DFT results

When TiV2NbO8 (Pm) is calculated with HSE06, the maximum local spin moment is 1.260 Bohr magnetons.
When LiTlZnSe2 (C2/m) is calculated with PBEsol, the formation enthalpy is -0.71 eV per atom.
When a neutral Ti vacancy (site 1 of 3) in NbTi3O8 (Cm) (36-atom cell) is calculated with BEEF-vdW, the DOS within ~0.4 eV of EF is 0.413 states/eV per atom.
We ran r2SCAN on a neutral missing germanium atom in YbMn2Ge2 (I4/mmm) (25-atom supercell, referenced to the pure elements) (remark: doubtful: it includes the strain energy of another functional's geometry) and found that its ΔEf is 2.35 eV.
When a lanthanum-for-hafnium substitution in Hf3Zn3N (Fd-3m) (substituted fraction x = 1/12) is calculated with r2SCAN, the DOS within ~0.4 eV of EF is 0.546 states/eV per atom.
We ran LDA on a neutral silicon-on-ruthenium antisite defect in LiTaRuSi (F-43m) (32-atom supercell, referenced to the pure elements) (remark: doubtful: it includes the strain energy of another functional's geometry) and found that its ΔEf is 4.97 eV.
When a (100) film of BiAlO3 (about 8 Å thick (on the ordered crystal's own axes), with La for the outermost Bi) is calculated with HSEsol, the calculated Eg is 3.86 eV.
When a sulfur-for-antimony substitution in ordered In0.75Al0.25As0.75Sb0.25 (Pmm2) (substituted fraction x = 1/4) is calculated with vdW-DF2 (remark: doubtful: it includes the strain energy of another functional's geometry), the substitution energy is -0.97 eV.
When SrFeRhP2 (I-4m2) is calculated with HSE06, the DOS within ~0.4 eV of EF is 0.270 states/eV per atom, the arithmetic mean of the Voigt and Reuss shear moduli is 59.22 GPa, the E_VRH is 147.9 GPa, the elastic tensor component C11 is 245.0 GPa, the elastic tensor component C12 is 71.04 GPa and the elastic tensor component C13 is 54.16 GPa.
We ran HSE06 on a 2D sheet of ZrBrCl (remark: doubtful) and found that its CBM depth below vacuum is 2.85 eV.
When a phosphorus-for-selenium substitution (site 2 of 2) in a sheet of ordered MoS0.5SeTe0.5 (substituted fraction x = 1/12) is calculated with LDA, the total spin magnetic moment of the cell is 0.999 Bohr magnetons and the maximum local spin moment is 0.347 Bohr magnetons.
We ran r2SCAN on a neutral Br vacancy (4-fold site) in KBr3 (R-3m) (32-atom cell) and found that its calculated largest energy gap near the Fermi level is 1.093 eV and its calculated occupied-unoccupied gap is 1.056 eV.
When the AlGeO3 (10-10) surface (P-31m) (12.6 Å thick) is calculated with HSE06, the IP is 7.47 eV.
When a neutral Zn vacancy (site 2 of 4) in Mg3RhZn8 (Cm) (36-atom cell) is calculated with r2SCAN, the avg. 1NN radial relaxation around the defect (+ outward, − inward) is -0.072 angstrom and the displacement d_max of the most displaced host atom is 0.093 angstrom.
When a neutral germanium-on-ruthenium antisite defect in Ru4Zn2GaGe (P4/mmm) (32-atom supercell, referenced to the pure elements) is calculated with HSE06 (remark: doubtful: it includes the strain energy of another functional's geometry), the ΔEf is -0.28 eV.
We ran PBEsol+DMFT on a neutral Al-on-Fe antisite in FeCoNiAl (F-43m) (32-atom cell) and found that its largest long-lived d-shell local moment in the paramagnetic state is 2.519 Bohr magnetons and its instantaneous d-shell moment (maximum over sites) is 2.735 Bohr magnetons.
We ran HSE12s on the CsGeBiBr6 (11-20) surface (P312) (7.3 Å thick) (remark: doubtful: it includes the strain energy of another functional's geometry) and found that its γ_surf is 0.06 J/m2.
We ran MACE-MPA-0 (machine-learned potential) on the Ni2Cu (001) surface (I41/amd) (10.5 Å thick) and found that its γ_surf is 1.92 J/m2.
When Zr6FeGa2 (P-62m) is calculated with r²SCAN+SOC, the DOS within ~0.4 eV of EF is 1.012 states/eV per atom.
We ran r2SCAN on a neutral Ga vacancy (next to 4 P) in Ga2NP (P-4m2) (32-atom cell, from the pure elements) (remark: doubtful) and found that its ΔEf is 3.28 eV.
When a neutral missing gold atom in AuCu5 (Cmmm) (supercell of 36 atoms) is calculated with mTASK, the DOS within ~0.4 eV of EF is 0.274 states/eV per atom.
When the neutral boron interstitial in USiSe (I4/mmm) (supercell of 30 atoms) is calculated with GAM, the DOS within ~0.4 eV of EF is 1.489 states/eV per atom, the spin polarisation near the Fermi level is 80.09 %, the total spin magnetic moment of the cell is 22.47 Bohr magnetons and the maximum local spin moment is 2.210 Bohr magnetons.
We ran r2SCAN on the WCo2Al (110) surface (P4/mmm) (3.8 Å thick) and found that its γ_surf is 2.96 J/m2.
When Ba2CaMgCd2P2As2 (Cm) is calculated with r2SCAN, the formation enthalpy is -1.00 eV per atom.
We ran MACE-MPA-0 (machine-learned potential) on a rhodium-for-magnesium substitution in akimotoite (magnesium metasilicate) (substituted fraction x = 1/14) and found that its substitution energy is 6.11 eV.
When the VCrRuGa (110) surface (F-43m) (6.3 Å thick) is calculated with PET-OMat-S (machine-learned potential), the γ_surf is 2.02 J/m2.
We ran PBEsol on a (10-10) slab of CsC8 (cesium graphite) (P6/mmm) (8.6 Å thick) and found that its γ_surf is 2.69 J/m2.
We ran PBEsol on an iron-for-copper substitution in MgAgCu (P4/nmm) (substituted fraction x = 1/8) and found that its avg. dopant–NN distance (9 neighbors) is 2.607 angstrom and its volumetric strain based on volume per atom is 0.060 %.
When neutral interstitial oxygen in BaIn2O4 (Fd-3m) (28-atom supercell, referenced to the pure elements) is calculated with HSE06 (remark: doubtful: it includes the strain energy of another functional's geometry), the ΔEf is 0.66 eV.
When a tungsten-for-indium substitution in rock-salt indium phosphide (Fm-3m) (W doping level: 6.25%) is calculated with r2SCAN, the cell parameter a is 5.490 angstrom, the avg. dopant–NN distance (6 neighbors) is 2.517 angstrom and the volumetric strain based on volume per atom is -0.212 %.
When a neutral calcium-on-palladium antisite defect in CaPdCuGa (R3m) (supercell of 32 atoms) is calculated with HISS, the DOS within ~0.4 eV of EF is 0.355 states/eV per atom.
When an iridium-for-silicon substitution in Hf3Si2 (P4/mbm) (substituted fraction x = 1/12) is calculated with PBEsol, the DOS within ~0.4 eV of EF is 0.688 states/eV per atom.